DFT results

formula, space group, system, method, electronic density of states near the Fermi level (within about 0.4 eV) [states/eV per atom]
CoGa₄Al, I4/mcm, "neutral Al_Ga center, 24-atom cell", r2SCAN, 0.363